reaction Mo((CH3)3CN)2(N(CH3)2)2* → Mo((CH3)3CN)(N(CH3)2)2* + (CH3)3CN* on Mo(110) precovered with 3.4 C2H5 per nm², 1.75 nm² cell | RPBE//rev-vdW-DF2 (remark: the layer rearranges into a higher form than its reference, and a lower one may exist; the reactant is unbound in this method, so this means little) | activation barrier from the adsorbed reactant 0.63 eV
reaction cyclo[C(C(C)(CH3))CCC(C)CHCH]* → CH3C(C)C(CC)CHCHCC* on Ru(0001) | rev-vdW-DF2 (remark: this method missed its lab check) | activation barrier from the adsorbed reactant 0.84 eV
the reaction Rh(acac)3* → Rh(CH3C(O)CHC(CH2)O)(acac)2* + H* on Rh(111) precovered with 10.2 Si per nm², 1.57 nm² cell, acac: acetylacetonate | rev-vdW-DF2 (remark: this method missed its lab check on clean surfaces' barriers; the barrier may be too high, as the path starts above the reactants' lowest state; the surface itself rearranges) | activation barrier from the adsorbed reactant 1.02 eV | energy of the transition state relative to the gas-phase reactant -0.94 eV | energy of the transition state less that on the clean surface, both relative to the gas 1.11 eV
reaction Ir(acac)* → Ir* + acac* on Ir(211), acac: acetylacetonate | rev-vdW-DF2 (remark: this method missed its lab check; the saddle is mainly another motion than the bond's breaking) | activation barrier from the adsorbed reactant 0.61 eV